{"compound": "(211) cubic Ca3In4Ni4 surface", "space_group": "I-43m, #217", "system": "terminated by Ca (out of CaNiIn), with In beneath", "method": "r²SCAN", "WF [eV]": 3.2}
{"compound": "hexagonal RbMgCl3 (rubidium magnesium chloride)", "space_group": "P6_3/mmc, #194", "system": "(10-11) surface plane, terminated by Cl (out of RbCl3), with RbCl beneath and, on the other side, terminated by RbCl2 (out of RbCl3), with RbCl beneath", "method": "r2SCAN+rVV10", "mean specific surface energy [J m-2]": 0.34, "bulk CBM minus lowest unoccupied surface-state energy [eV]": 0.22, "mean direction-averaged surface stress (tensile positive) [N/m]": 0.1}
{"compound": "ZrSiO4", "space_group": "I41/amd", "system": "F on O's site next to a vacancy of Si", "method": "HSE", "remark": "F_O–v_Si can rearrange into a lower defect; the host may rearrange around v_Si(-1); v_Si can rearrange into a lower defect", "complex binding energy ((F_O-v_Si)× from F_O• + v_Si′, positive if bound) [eV]": 2.45}
{"compound": "(100) monoclinic IrPt3Si4 surface", "space_group": "Pm, #6", "system": "terminated by a half-occupied layer of Pt, with Si beneath", "method": "r²SCAN", "WF [eV]": 4.9}